Simulation summary

We ran r2SCAN on Cs3NaHg2H8 (P-3m1) and found that its hull distance is 29 meV per atom, its cohesive energy per atom is 1.80 eV/atom, its calculated density is 4.65 g cm⁻³ and its formation energy with SOC is -0.194 eV/atom.